Calculated properties

Task: estimate the r2SCAN+U result for monoclinic Li₃Ag₂FeCl₈ (C2/m).
Answer: formation energy -1.34 eV per atom

Q: What does r2SCAN meta-GGA give for cubic RhSn₂ (Fm3̄m)?
A: The formation energy is -0.41 eV per atom.

Q: What does r2SCAN meta-GGA give for orthorhombic Li₂CoS₂ (Fdd2)?
A: The formation energy is -1.05 eV per atom.

Task: estimate the r2SCAN+rVV10 result for Bi3AlTeCl4 (R-3m).
Answer: formation energy -1.05 eV per atom

Task: estimate the r2SCAN meta-GGA result for orthorhombic Ti₂ZnB₂ (Pmmm).
Answer: formation energy -0.76 eV per atom

Task: estimate the r2SCAN meta-GGA result for monoclinic Rb₃Gd₂O₅ (P2/m).
Answer: formation energy -2.49 eV per atom

Task: estimate the r2SCAN meta-GGA result for orthorhombic In₂SiTe₅ (Imm2).
Answer: formation energy -0.29 eV per atom

Q: What does r2SCAN+rVV10 give for hexagonal Hf₂Zr₃Pt₃B (P6₃/mcm)?
A: The formation energy is -0.94 eV per atom.

Q: What does r2SCAN+D4 give for trigonal IrTeI (P3m1)?
A: The formation energy is -0.21 eV per atom.

Task: estimate the DFT (PBE) result for hexagonal Ti₂TaB₆ (P6/mmm).
Answer: formation energy -0.95 eV per atom

Q: What does r2SCAN meta-GGA give for tetragonal SrRh₄BiAs₂ (P4/mmm)?
A: The formation energy is -0.59 eV per atom.

Task: estimate the r2SCAN meta-GGA result for monoclinic NiCrVO₅ (C2/c).
Answer: formation energy -2.15 eV per atom

Task: estimate the r2SCAN meta-GGA result for trigonal Cu₂MgS₂ (P3̄m1).
Answer: formation energy -0.75 eV per atom

Q: What does r2SCAN+rVV10 give for MnBe2P2 (P-3m1)?
A: The formation energy is -0.40 eV per atom.

Q: What does r2SCAN meta-GGA give for monoclinic ZnCrWO₇ (P2₁)?
A: The formation energy is -1.90 eV per atom.

Task: estimate the r2SCAN meta-GGA result for orthorhombic Ti₃In (Pmmn).
Answer: formation energy -0.19 eV per atom

Q: What does r2SCAN+rVV10 give for monoclinic K₃P₇S₁₉ (P2₁)?
A: The formation energy is -0.50 eV per atom.

Q: What does DFT (PBE) give for cotunnite PbCl2 (Pnma)?
A: The formation energy is -1.20 eV per atom.
In experiments on it, the formation enthalpy is -359 kJ/mol (orthorhombic).

Q: What does r2SCAN+rVV10 give for hexagonal La₂Ac₃Te₃ (P6₃/mcm)?
A: The formation energy is -1.27 eV per atom.

Q: What does r2SCAN meta-GGA give for hexagonal Hf₃CoNi₂Ga₃ (P6̄2m)?
A: The formation energy is -0.61 eV per atom.

Q: What does DFT (PBE) give for rhombohedral CaMnN₂ (R3̄m)?
A: The formation energy is -0.59 eV per atom.

Q: What does r2SCAN meta-GGA give for orthorhombic Gd₈C₈Br₃ (Pmm2)?
A: The formation energy is -0.78 eV per atom.

Task: estimate the DFT (PBE) result for orthorhombic CeCo₅As₃ (Cmcm).
Answer: formation energy -0.45 eV per atom

Task: estimate the r2SCAN meta-GGA result for CsLuO2 (P3121).
Answer: formation energy -2.77 eV per atom